Computed values

Within HSE, an Al–vacancy defect pair (Al_{Y}–Vac_{O}) in cubic yttrium sesquioxide (space group Ia-3) (in its lowest form at each charge) (remark: the supercell may bias an open shell's anisotropy; its two charges lie on unlike sites or axes; not checked against measurements) is found to have a (+1/0) charge transition level above the VBM at -1.5% hydrostatic volume change of 4.556 eV, a (+1/0) charge transition level above the VBM at +1.5% hydrostatic volume change of 4.394 eV, a charge transition level ε(+1/0) relative to the VBM at -2% biaxial strain in the (001) plane, most favorable defect orientation of 4.539 eV, a charge transition level ε(+1/0) relative to the VBM at +2% biaxial strain in the (001) plane, most favorable defect orientation of 4.256 eV, a CTL (+1/0) from the valence band edge at -1% strain, [110] uniaxial loading, most favourable orientation of 4.484 eV and a CTL (+1/0) from the valence band edge at +1% strain, [110] uniaxial loading, most favourable orientation of 4.448 eV. dissociation of adsorbed CH3CH into adsorbed CH3 and CH on the (110) surface of tetragonal MoSi2, Mo/Si-terminated was studied in rev-vdW-DF2, where its breaking C–C bond length in the transition state equals 2.04 Å, its abs(ν_imag) at the TS, rigid slab equals 567 cm⁻¹, its transition-state net Bader charge of the adsorbate equals -1.53 e and its ZPVE correction to the forward barrier height equals -0.05 eV. layered hexagonal (held flat) Al0.75Sc0.25N with Hf on 6.25% of the cation sites and compensating vacancies on 2.08% of the cation sites (clamped to the wurtzite phase's (0001) plane at -3% biaxial strain, one quasi-random Al32Sc12Hf3N48 cell) was studied in GGA-PBEsol (remark: not checked against measurements), where its total energy relative to the wurtzite-structure film equals 342.1 meV per formula unit. tetragonal P42/nmc HfO2 in which N replaces 1.56% and H replaces 1.56% of the anions (stress-free, Hf32O62NH cell) was studied in HSE (remark: not checked against measurements), where its ε∞ (mean) equals 4.53. Within HISS, interstitial H near the interface of HfO2 on Si(001) (0.8 Å into the amorphous HfO2 from interface 2, the lower (001) face of Si against HfO2, bonded to 1 O at charge +1, bonded to 2 Hf at charge -1) (remark: one site in one model; its depth differs with its charge; the same calculation in HSE06 missed its lab check) is found to have a defect level (+1/-1) above EV of silicon of 1.06 eV. Within harmonic transition-state theory on RPBE//rev-vdW-DF2, the reaction Ru(acac)2(CO)2* → Ru(CH3C(O)CC(CH3)O)(acac)(CO)2* + H* on Al-terminated RuAl(100) precovered with 14.9 Al per nm² (1.61 nm² cell, acac: acetylacetonate) (remark: the layer is metastable; may be too fast, as any rise to the separated fragments isn't counted) is found to have a log10 of the reactive sticking coefficient at 300 °C of -25.1. Within PBEsol on HSE06 geometries, C on N's site next to a vacancy of N in BN (space group F-43m) (charge -1, spin 1/2, about Cs symmetry, nucleus: C with 4 B at 1.56 to 1.59 Å, part of the defect, 3.86 Å from the atom with the most spin) is found to have a ¹³C Fermi contact term a of -2.88 MHz, a ¹³C anisotropic hyperfine parameter b (A∥ = a + 2b) of 0.76 MHz and a local spin population from Voronoi analysis of 0.001 electrons. S migration by the interstitial mechanism in Mo2C (space group Pbcn) (at rest S takes a site of C and pushes that atom out, at the highest saddle for diffusion within the (010) plane, S next to 6 Mo and 2 C, host C displaced off the lattice sites) was studied in r²SCAN, where its S Bader charge equals -1.01 e and its Bader atomic volume of sulfur equals 13.6 Å3. Within r²SCAN, tetragonal P42/nmc ZrO2 with Ba substituting 6.25% of the cation sites and charge-compensating vacancies on 3.12% of the O sites (clamped to the polar phase's (111) plane at +2% biaxial strain, in its own lowest orientation, one quasi-random Zr30Ba2O62 cell) (remark: the same calculation in r2SCAN+rVV10 missed its lab check; the polar phase is strongly distorted; the tetragonal cell is distorted, and is tetragonal only on average) is found to have an energy relative to the polar o-phase (Pca2_1) film of -8.2 meV per formula unit. Within HSE, Re at the Si position (Re_{Si}) in zinc-blende Si0.5Ge0.5 (an ordered alloy, charge 0, spin 1/2, about D2d symmetry, nucleus: Re with 4 Ge at 2.42 to 2.43 Å, part of the defect and with the most spin) (remark: transition-metal guests' couplings missed their lab check; the orbital term is left out, and may be large) is found to have an anisotropic ¹⁸⁷Re hyperfine constant b (A∥ = a + 2b) of -167 MHz. The reaction Al* + 3 F* + 3 HBr(g) → Al vacancy + AlBr3(g) + 3 HF(g) at a top Al atom (originally bonded to 5 F) on α-AlF3, (11-20) surface (1.39 nm² cell) was studied in ωB97M-V//r2SCAN+rVV10 (remark: r2SCAN+rVV10 missed its lab check on which materials etch), where its overall ΔE per removed atom equals 4.71 eV. An O atom (in CO2; bonded to C, and to 2 Hf of the surface) of reacted CO2 (turned into CH2NO2 (with NH2 from the slab, on Hf)) on HfO2(001) (monoclinic, aminated, 3.8 bridging NH2 + 3.8 bridging OH per nm²) (coverage 0.95 per nm²) was studied in r2SCAN ΔSCF on r2SCAN+rVV10 geometries (remark: its lab check passed, but had no case like this; the surface is metastable, as it has a lower form; other products may be lower), where its O 1s core-level binding energy (CLBE, from the surface's pre-adsorption vacuum level, aligned to one measured peak) equals 536.84 eV, its oxygen 1s core-electron binding energy shift (ΔCEBE) from the same level in the substrate equals 2.13 eV, its O 1s CLS in the initial-state approximation, relative to the substrate peak equals 1.07 eV and its O 1s final-state shift vs. the substrate line equals 1.06 eV.